Calculated properties

Nb5HfC3N3 (P3m1, No. 156), neutral C vacancy defect (VC) (site 3 of 3), supercell size: 48 atoms by PBEsol -> DOS within ~0.4 eV of EF 0.342 states/eV per atom
Sc2PAs (P4/mmm), Sn substituting for As, 1 in 8 by r2SCAN-L -> DOS within ~0.4 eV of EF 0.208 states/eV per atom